Within r²SCAN+rVV10, Be4TeSe3 (Pmm2) is found to have a formation energy of -0.8 eV per atom.

Within HSE06, Cs2AgBr3 (Pnma) is found to have a theoretical least direct gap of 4.10 eV and a theoretical band gap with spin-orbit coupling of 4.01 eV.

HfSiO4 (I4_1/amd) was studied in r²SCAN, where its density equals 6.97 g/cm³, its energy above competing phases equals -41 meV/atom and its cohesive energy equals 7.19 eV/atom. In the lab, HfSiO4 (I41/amd) shows a density of 6.976 g/cm³ (hafnon, X-ray).

Within r²SCAN, Mo2P(100) (Pnnm) is found to have a surface energy of 2.1 J/m².

Li7AgCo8C32O32 (R3m) was studied in r²SCAN, where its volume equals 17 Å³ per atom.

Within HSE06, CrAsO4 (Imma) is found to have a formation energy of -1.7 eV per atom. Measurements on CrAsO4 (phase not stated) find a formation enthalpy of -1062.1 kJ/mol (298.15 K).

NaGdAg8Cd2Sn4Se8S8 (C2) was studied in r²SCAN+rVV10, where its volume equals 25 Å³ per atom.

BeAl2SnN4 (I-42m) was studied in r²SCAN, where its formation energy equals -1.0 eV per atom.

Sr4Sb6O19 (Pn-3) was studied in r²SCAN, where its shear modulus equals 42 GPa and its Young's modulus equals 113 GPa.

TiGeO4 (I-4m2) was studied in r²SCAN+rVV10, where its shear modulus equals 76 GPa and its Young's modulus equals 203 GPa.

FeCo47Si23B (P1) was studied in r²SCAN, where its magnetic moment equals 0.5 μB per atom.

CsPa3O2N4 (P4/mmm) was studied in r²SCAN+rVV10, where its magnetic moment equals 0.0 μB per atom.